DFT results

Formula, Space group, System, Theory, Remark, Result
kotulskite (PdTe), P63/mmc, "+2.4% uniaxial strain along [1-100], other dimensions held", PET-OMat-S (machine-learned potential), -, lowest optical phonon at the zone centre (negative if imaginary) 54.75 cm⁻¹
Cu₄Ti₃, I4/mmm, "+2% biaxial strain in the (001) plane, other dimensions held", EAM (force field), doubtful: it relaxed to a cell whose proportions differ from the given one's by over 8%, lowest optical phonon at the zone centre (negative if imaginary) 93.03 cm⁻¹
Ba2Pd3, Immm, -, DFT-r2SCAN, -, lowest optical phonon at the zone centre (negative if imaginary) 60.43 cm⁻¹
BaEuIr2Ge6, Amm2, -, DFT-r2SCAN, -, lowest optical phonon at the zone centre (negative if imaginary) 69.48 cm⁻¹
Pb₄BeS₅, R3̄m, -, MACE-MPA-0 (machine-learned potential), -, lowest optical phonon at the zone centre (negative if imaginary) -337.0 cm⁻¹
Ca3SbBrCl2, P4/mmm, -, GAM, -, lowest optical phonon at the zone centre (negative if imaginary) -106.5 cm⁻¹; mean electronic relative permittivity 4.681; long-wavelength refractive index (mean over directions) 2.163
Zn3MoO6, R3, -2% biaxial strain in the (0001) plane, DFT-r2SCAN, -, lowest optical phonon at the zone centre (negative if imaginary) 66.77 cm⁻¹; mean electronic relative permittivity 5.726; long-wavelength refractive index (mean over directions) 2.393; birefringence (extraordinary less ordinary index) -0.058
Ta2PtTi3, R-3m, -, DFT-HSE06, -, lowest optical phonon at the zone centre (negative if imaginary) 57.74 cm⁻¹
SnLi₂GeBr₆, R3, -, DFT-PBEsol, -, lowest optical phonon at the zone centre (negative if imaginary) 46.97 cm⁻¹; mean electronic relative permittivity 5.106; long-wavelength refractive index (mean over directions) 2.260
NbTaSi₂C₄, P3m1, -3% biaxial strain in the (10-10) plane, DFT-r2SCAN, -, lowest optical phonon at the zone centre (negative if imaginary) 64.84 cm⁻¹
Sn₂TiO₆, P3̄1m, -, DFT (LDA), -, lowest optical phonon at the zone centre (negative if imaginary) 74.31 cm⁻¹; mean electronic relative permittivity 5.749; long-wavelength refractive index (mean over directions) 2.398; birefringence (extraordinary less ordinary index) -0.004
ZnLiSbO₄, I4̄, -, DFT-PBEsol, -, lowest optical phonon at the zone centre (negative if imaginary) 139.4 cm⁻¹; mean electronic relative permittivity 3.615; long-wavelength refractive index (mean over directions) 1.901; birefringence (extraordinary less ordinary index) 0.115
Au₂Mg₂Ca, I4/mmm, -, DFT-PBEsol, -, lowest optical phonon at the zone centre (negative if imaginary) 68.18 cm⁻¹
Sr3BAsO3, P63/mmc, -, DFT-PBEsol, -, lowest optical phonon at the zone centre (negative if imaginary) 60.87 cm⁻¹; mean electronic relative permittivity 5.100; mean lattice thermal conductivity at 300 K 2.565 W/(m K); lattice thermal conductivity across the c axis at 300 K 2.671 W/(m K); lattice thermal conductivity along the c axis at 300 K 2.352 W/(m K); mean lattice thermal conductivity at 300 K with a single isotope of each element 2.590 W/(m K)
ordered K₀.₆Li₀.₄I, Imm2, -, DFT-PBEsol, -, lowest optical phonon at the zone centre (negative if imaginary) 30.51 cm⁻¹; mean electronic relative permittivity 3.092; long-wavelength refractive index (mean over directions) 1.758
BeCd₄Te₅, R3m, "+2% uniaxial strain along [0001], other dimensions held", DFT-PBEsol, -, lowest optical phonon at the zone centre (negative if imaginary) 22.72 cm⁻¹
Co₃Si, P6₃/mmc, +2.4% uniaxial strain along [0001], DFT-r2SCAN, -, lowest optical phonon at the zone centre (negative if imaginary) 59.68 cm⁻¹
RhLa₂Ge, Amm2, -, HISS, -, lowest optical phonon at the zone centre (negative if imaginary) 56.85 cm⁻¹
ordered Mg₀.₅Zn₀.₅Se, R3m, -, optPBE-vdW, -, lowest optical phonon at the zone centre (negative if imaginary) 52.60 cm⁻¹
Pt₃Ni, Pm3̄m, on the lattice of TaPt3, DFT-HSE06, doubtful, lowest optical phonon at the zone centre (negative if imaginary) 96.76 cm⁻¹
Cu2InGaSe3S, P1, -, SevenNet-0 (machine-learned potential), -, lowest optical phonon at the zone centre (negative if imaginary) 52.26 cm⁻¹
ordered In₀.₇₅Al₀.₂₅As, P3m1, "+1.5% biaxial strain in the (0001) plane, other dimensions held", DFT-r2SCAN, -, lowest optical phonon at the zone centre (negative if imaginary) 39.09 cm⁻¹
Y₃MgN, Pm3̄m, +1.5% biaxial strain in the (001) plane, PET-OMAD-S (machine-learned potential), -, lowest optical phonon at the zone centre (negative if imaginary) 121.5 cm⁻¹
TiCdSO₆, P312, -, B3LYP, -, lowest optical phonon at the zone centre (negative if imaginary) 93.23 cm⁻¹